{"compound": "ordered Mg0.5Hg0.25Cd0.25Se", "space_group": "I-42m, No. 121", "system": "temperature: 300, grain: 50, mass of: Cd, mass: 65.4", "method": "Boltzmann equation in r2SCAN+rVV10, with Cd's mass set to 65.4", "average lattice thermal conductivity at room temperature (BTE, r2SCAN) with the atomic mass of one element changed [W/m·K]": 1.91, "phonon thermal conductivity κ_ph in the highest-κ direction at room temperature, from the Boltzmann equation with r2SCAN and a modified mass for one element [W/m·K]": 2.14, "lattice thermal conductivity along the least conductive direction at room temperature (BTE, r2SCAN, one element's atomic mass modified) [W/m·K]": 1.45, "lattice thermal conductivity anisotropy κ_max/κ_min at room temperature with one element's mass changed (BTE, r2SCAN)": 1.48, "κ_lat (avg., isotopically pure, 300 K, r2SCAN-BTE, mass of one element modified) [W/m·K]": 1.94, "r²SCAN BTE mode-averaged phonon linewidth normalized by frequency at room temperature with mass substitution on one element [%]": 2.54}
{"compound": "Ba2Cd3Bi4", "space_group": "Cmce", "method": "r2SCAN+rVV10", "ΔE_f [eV atom⁻¹]": -0.6}
{"compound": "CaRhIn", "space_group": "Pnma, No. 62", "method": "isotropic Eliashberg theory in r2SCAN", "superconducting transition temperature from isotropic Eliashberg theory [K]": 0.0}
{"compound": "Hf2TiCo2Si3 (010) surface", "space_group": "Cmcm, No. 63", "method": "r²SCAN", "work function Φ [eV]": 3.8}
{"compound": "NaGeHP2O8", "space_group": "Pc, No. 7", "system": "temperature: 300", "method": "Boltzmann equation in PET-MAD, on a structure that the potential relaxed and DFT didn't", "coherence fraction κ_C/κ_L at room temperature (MLIP, BTE) [%]": 12.00, "four-phonon scattering rate normalized to the total rate for heat-carrying phonons at room temperature (BTE with MLP force constants) [%]": 12.0, "phonon MFP at 50% of cumulative κ_L at room temperature from the Boltzmann transport equation with an MLIP [nm]": 22.4, "κ_L along a at room temperature (MLIP, BTE) [W/m·K]": 5.33, "κ_L along b at room temperature (BTE, MLIP) [W/m·K]": 2.85, "lattice thermal conductivity along the c axis at room temperature (BTE, MLIP) [W/m·K]": 3.56}
{"compound": "γ-triphosphorus pentanitride", "space_group": "Imm2, No. 44", "method": "HSE06", "theoretical smallest direct gap [eV]": 4.82}
{"compound": "perovskite yttrium manganite (301) surface", "method": "r²SCAN", "remark": "may be polar", "E_surf [J m⁻²]": 1.3}
{"compound": "Zn2NiTa2O8", "space_group": "C2/c, No. 15", "method": "HSE06", "theoretical band gap [eV]": 4.8}
{"compound": "NaBa2ReO6", "space_group": "I4/m, No. 87", "method": "HSE06", "theoretical band gap [eV]": 3.4}
{"compound": "Hf3TaRu4", "space_group": "P4/mmm", "system": "(103) surface", "method": "r²SCAN", "E_surf [J m⁻²]": 2.5}
{"compound": "PuIn2Sb", "space_group": "P4/mmm", "method": "r²SCAN", "bulk modulus K [GPa]": 55}
{"compound": "ZnIn2SnP4", "space_group": "I-42m, No. 121", "method": "DD-RSH-CAM with spin-orbit coupling", "theoretical energy by which the lowest direct gap exceeds the band gap with the DD-RSH-CAM functional [eV]": 0.00}